Simulation summary

a-GaZnO (Ga:Zn = 5:1), O atom (bonded to 3 Ga; 3.17 Å from the defect) at an O vacancy with one H 3.9 Å away (charge -1; as H on metal; the missing O was bonded to 2 Ga and 2 Zn; the metals nearest to the vacant site are Ga at 1.4 Å, Ga at 1.7 Å, Ga at 2.1 Å, Ga at 3.0 Å and Ga at 3.6 Å); r²SCAN (remark: not checked against measurements; a learned potential made the glass; metals trap two of the electrons; without the cell's charged background, about 0.2 eV higher per unit of positive charge; with the core hole its sign may differ); initial-state O 1s binding-energy shift (relative to its element's mean in the defect-free film) 0.45 eV; initial-state O 1s binding-energy shift (relative to the same atom without the defect) 0.01 eV